First-principles data

the reaction Ni(iPr-dad)2(g) + 38 O3(g) → Ni(s) + 12 CO2(g) + 4 HCN(g) + 38 O2(g) + 14 H2O(g), iPr-dad: 1,4-diisopropyl-1,4-diazabutadiene | r2SCAN+rVV10//rev-vdW-DF2 (remark: this method missed its lab check, putting depositions too far uphill) | ZPE-uncorrected reaction energy (electronic energies only): -138.62 eV | reaction free energy at 200 °C with each gas at 1 bar: -159.27 eV | reaction free energy at 300 °C with each gas at 1 bar: -163.59 eV | reaction free energy at 400 °C with each gas at 1 bar: -167.82 eV